Computed values

| Formula | Space group | Case | Theory | Remark | Result |
|---|---|---|---|---|---|
| Au2CaMg | C2/m | - | HSE06 | - | electronic DOS in a window of about ±0.4 eV centered on the Fermi energy 0.375 states/eV per atom |
| CSi5 | P-6m2 | - | r2SCAN+SOC | - | electronic DOS in a window of about ±0.4 eV centered on the Fermi energy 0.107 states/eV per atom |
| Hf2Ir6Pt3Zr | C2/m | (001)-plane biaxial strain: -0.75% | LDA | - | electronic DOS in a window of about ±0.4 eV centered on the Fermi energy 0.524 states/eV per atom |
| AsCaCu | P4/nmm | - | LDA | - | electronic DOS in a window of about ±0.4 eV centered on the Fermi energy 0.137 states/eV per atom |
| AuIn2Ni | P-3m1 | - | r²SCAN | - | electronic DOS in a window of about ±0.4 eV centered on the Fermi energy 0.429 states/eV per atom |
| LaP2Sn | P4/mmm | - | SCAN | doubtful | electronic DOS in a window of about ±0.4 eV centered on the Fermi energy 0.358 states/eV per atom |
| IST | C2/m | - | OFR2 | - | electronic DOS in a window of about ±0.4 eV centered on the Fermi energy 0.310 states/eV per atom |
| WSTe | F-43m | on the lattice of SnSTe | PBEsol | - | electronic DOS in a window of about ±0.4 eV centered on the Fermi energy 0.802 states/eV per atom |
| Si4Ta4TiZr3 | I4mm | - | r2SCAN+SOC | - | electronic DOS in a window of about ±0.4 eV centered on the Fermi energy 0.428 states/eV per atom; enthalpy of mixing ΔH_mix from the P4/nmm end members ZrTaSi and TiTaSi 12.79 meV atom⁻¹ |
| Co2NbNi2Rh | Imm2 | - | PBEsol+SOC | - | electronic DOS in a window of about ±0.4 eV centered on the Fermi energy 1.345 states/eV per atom; maximum site-projected spin moment 1.282 μB; largest single-atom μ_orb (magnitude) 0.066 μB |
| B3CFe8 | P422 | - | WC | - | electronic DOS in a window of about ±0.4 eV centered on the Fermi energy 0.834 states/eV per atom; spin polarization P close to the Fermi level -18.73 %; maximum site-projected spin moment 1.912 μB |
| ordered NbAs0.25P0.75 | Cm | - | r2SCAN+SOC | - | electronic DOS in a window of about ±0.4 eV centered on the Fermi energy 0.238 states/eV per atom |
| CrBiO4 | C2/c | - | PBEsol | doubtful: it relaxed to a cell whose proportions differ from the given one's by over 8% | electronic DOS in a window of about ±0.4 eV centered on the Fermi energy 0.357 states/eV per atom; spin polarization P close to the Fermi level 82.41 %; G_H 41.83 GPa; VRH Young's modulus 113.5 GPa; maximum site-projected spin moment 0.778 μB; Poisson's ratio (Voigt–Reuss–Hill average) 0.357 |
| BLa2NiZn | P4/mmm | - | SCAN+rVV10 | - | electronic DOS in a window of about ±0.4 eV centered on the Fermi energy 0.736 states/eV per atom |
| Ta2Mo2S7Se | P3m1 | - | r2SCAN-L | - | electronic DOS in a window of about ±0.4 eV centered on the Fermi energy 0.341 states/eV per atom |
| IrPb | P63/mmc | - | rev-vdW-DF2 | - | electronic DOS in a window of about ±0.4 eV centered on the Fermi energy 0.849 states/eV per atom |
| PrAlO3 | R-3c | - | PBEsol+U | doubtful: the run may have ended in a false, metastable or unconverged electronic or spin state | electronic DOS in a window of about ±0.4 eV centered on the Fermi energy 0.520 states/eV per atom; spin polarization P close to the Fermi level 100 %; maximum site-projected spin moment 1.960 μB |
| Al2IrTi | Cmmm | - | HSE06 | - | electronic DOS in a window of about ±0.4 eV centered on the Fermi energy 0.441 states/eV per atom; highest zone-center phonon frequency of the computed cell 393.8 cm-1 |
| TaNb2Au6Al3 | Cmmm | - | LDA | - | electronic DOS in a window of about ±0.4 eV centered on the Fermi energy 0.504 states/eV per atom |
| tetrapalladium sulfide | P-421c | - | PBEsol | - | electronic DOS in a window of about ±0.4 eV centered on the Fermi energy 0.593 states/eV per atom |
| Bi4CdHgSiSn | I-4 | - | r²SCAN | - | electronic DOS in a window of about ±0.4 eV centered on the Fermi energy 0.147 states/eV per atom; highest zone-center phonon frequency of the computed cell 281.4 cm-1; enthalpy of mixing ΔH_mix from the I-4 end members Hg2SnSiBi4 and Cd2SnSiBi4 1.455 meV atom⁻¹ |
| Sc3Bi2S | C2/m | - | BEEF-vdW | - | electronic DOS in a window of about ±0.4 eV centered on the Fermi energy 0.517 states/eV per atom |
| Co2FeGe | P4/mmm | - | PBEsol | - | electronic DOS in a window of about ±0.4 eV centered on the Fermi energy 0.891 states/eV per atom; spin polarization P close to the Fermi level -56.59 %; highest zone-center phonon frequency of the computed cell 296.9 cm-1; maximum site-projected spin moment 2.744 μB |
| D022 tantalum trialuminide | - | - | rSCAN | - | electronic DOS in a window of about ±0.4 eV centered on the Fermi energy 0.161 states/eV per atom |